DFT results

According to r2SCAN, Ca3 Pd3 Zn2 in Cmcm has a mean atoms-in-molecules (AIM) charge on Ca of 1.36 e, a mean atoms-in-molecules (AIM) charge on Pd of -1.29 e and a mean atoms-in-molecules (AIM) charge on Zn of -0.11 e. According to r2SCAN, NdIrGe2 in Immm has a mean atoms-in-molecules (AIM) charge on Nd of 1.59 e, a mean atoms-in-molecules (AIM) charge on Ir of -1.28 e and a mean atoms-in-molecules (AIM) charge on Ge of -0.15 e. According to r2SCAN, Au1 Ga2 Pd7 in I4/mmm has a mean atoms-in-molecules (AIM) charge on Pd of -0.17 e, a mean atoms-in-molecules (AIM) charge on Au of -0.17 e and a mean atoms-in-molecules (AIM) charge on Ga of 0.68 e. According to r2SCAN+rVV10, Cs3 Pa1 Se8 in I-42m has a mean atoms-in-molecules (AIM) charge on Cs of 0.81 e, a mean atoms-in-molecules (AIM) charge on Pa of 2.12 e and a mean atoms-in-molecules (AIM) charge on Se of -0.57 e. At the r2SCAN level, In2 Rh1 Zr1 in I4/mmm shows a mean atoms-in-molecules (AIM) charge on Zr of 1.46 e, a mean atoms-in-molecules (AIM) charge on Rh of -1.05 e and a mean atoms-in-molecules (AIM) charge on In of -0.21 e. At the r2SCAN+rVV10 level, Mn1 S3 Sn2 in Pnma shows a mean atoms-in-molecules (AIM) charge on Mn of 1.18 e, a mean atoms-in-molecules (AIM) charge on Sn of 1.06 e and a mean atoms-in-molecules (AIM) charge on S of -1.10 e. At the r2SCAN level, Cu4 Ga3 Sc2 in Cmce shows a mean atoms-in-molecules (AIM) charge on Sc of 1.56 e, a mean atoms-in-molecules (AIM) charge on Cu of -0.60 e and a mean atoms-in-molecules (AIM) charge on Ga of -0.24 e. At the r2SCAN+rVV10 level, Cl6 Fr2 In1 K1 in Fm-3m shows a mean atoms-in-molecules (AIM) charge on Fr of 0.90 e, a mean atoms-in-molecules (AIM) charge on K of 0.84 e, a mean atoms-in-molecules (AIM) charge on In of 1.77 e and a mean atoms-in-molecules (AIM) charge on Cl of -0.73 e. According to r2SCAN+rVV10, C6H8N4O2 in P21/c has a mean atoms-in-molecules (AIM) charge on C of 0.63 e, a mean atoms-in-molecules (AIM) charge on H of 0.45 e, a mean atoms-in-molecules (AIM) charge on O of -1.21 e and a mean atoms-in-molecules (AIM) charge on N of -1.25 e. According to r2SCAN+rVV10, C9H12Cl2N4 in P-1 has a mean atoms-in-molecules (AIM) charge on C of 0.45 e, a mean atoms-in-molecules (AIM) charge on H of 0.18 e, a mean atoms-in-molecules (AIM) charge on N of -1.29 e and a mean atoms-in-molecules (AIM) charge on Cl of -0.50 e. At the r2SCAN level, Mg2 Pt1 in Pnma shows a mean atoms-in-molecules (AIM) charge on Mg of 1.55 e and a mean atoms-in-molecules (AIM) charge on Pt of -3.10 e. According to r2SCAN, La3ScP5 in P63/mcm has a mean atoms-in-molecules (AIM) charge on La of 1.65 e, a mean atoms-in-molecules (AIM) charge on Sc of 1.60 e and a mean atoms-in-molecules (AIM) charge on P of -1.31 e. At the r2SCAN level, Ir1 La2 Sr1 Y1 in P4/mmm shows a mean atoms-in-molecules (AIM) charge on Sr of 0.90 e, a mean atoms-in-molecules (AIM) charge on La of 0.66 e, a mean atoms-in-molecules (AIM) charge on Y of 0.63 e and a mean atoms-in-molecules (AIM) charge on Ir of -2.82 e. According to r2SCAN, Y2Ni5Ge3 in Cmc21 has a mean atoms-in-molecules (AIM) charge on Y of 1.69 e, a mean atoms-in-molecules (AIM) charge on Ni of -0.37 e and a mean atoms-in-molecules (AIM) charge on Ge of -0.52 e. According to r2SCAN, Au3 C6 Cs2 N6 Na1 in P63/mmc has a mean atoms-in-molecules (AIM) charge on Cs of 0.91 e, a mean atoms-in-molecules (AIM) charge on Na of 0.89 e, a mean atoms-in-molecules (AIM) charge on Au of 0.29 e, a mean atoms-in-molecules (AIM) charge on C of 0.87 e and a mean atoms-in-molecules (AIM) charge on N of -1.47 e. According to r2SCAN, Cu1 Ni1 Zr1 in I4mm has a mean atoms-in-molecules (AIM) charge on Zr of 1.51 e, a mean atoms-in-molecules (AIM) charge on Ni of -0.86 e and a mean atoms-in-molecules (AIM) charge on Cu of -0.65 e. At the r2SCAN level, Cu9 La1 Sn4 in I4/mcm shows a mean atoms-in-molecules (AIM) charge on La of 1.54 e, a mean atoms-in-molecules (AIM) charge on Cu of -0.17 e and a mean atoms-in-molecules (AIM) charge on Sn of 0.00 e. According to r2SCAN, Cs1 Ge1 in P-43n has a mean atoms-in-molecules (AIM) charge on Cs of 0.70 e and a mean atoms-in-molecules (AIM) charge on Ge of -0.70 e. According to r2SCAN, B1 Pd6 Sc2 in R-3m has a mean atoms-in-molecules (AIM) charge on Sc of 1.70 e, a mean atoms-in-molecules (AIM) charge on Pd of -0.61 e and a mean atoms-in-molecules (AIM) charge on B of 0.24 e. At the r2SCAN level, Bi1 Co1 Zr1 in F-43m shows a mean atoms-in-molecules (AIM) charge on Zr of 1.46 e, a mean atoms-in-molecules (AIM) charge on Co of -0.91 e and a mean atoms-in-molecules (AIM) charge on Bi of -0.55 e. At the r2SCAN level, Ca2 Ge3 In1 Pt4 in P-4m2 shows a mean atoms-in-molecules (AIM) charge on Ca of 1.47 e, a mean atoms-in-molecules (AIM) charge on Pt of -1.10 e, a mean atoms-in-molecules (AIM) charge on In of 0.64 e and a mean atoms-in-molecules (AIM) charge on Ge of 0.28 e. At the r2SCAN level, Ga3 Sc4 Zn1 in Pmm2 shows a mean atoms-in-molecules (AIM) charge on Sc of 1.44 e, a mean atoms-in-molecules (AIM) charge on Zn of -1.36 e and a mean atoms-in-molecules (AIM) charge on Ga of -1.47 e. According to r2SCAN+rVV10, Y2In3PuTe6 in C2/m has a mean atoms-in-molecules (AIM) charge on Y of 1.83 e, a mean atoms-in-molecules (AIM) charge on In of 0.56 e, a mean atoms-in-molecules (AIM) charge on Pu of 1.54 e and a mean atoms-in-molecules (AIM) charge on Te of -1.15 e. At the r2SCAN level, Ag4 Ca2 Ga5 in Immm shows a mean atoms-in-molecules (AIM) charge on Ca of 1.40 e, a mean atoms-in-molecules (AIM) charge on Ag of -0.51 e and a mean atoms-in-molecules (AIM) charge on Ga of -0.15 e.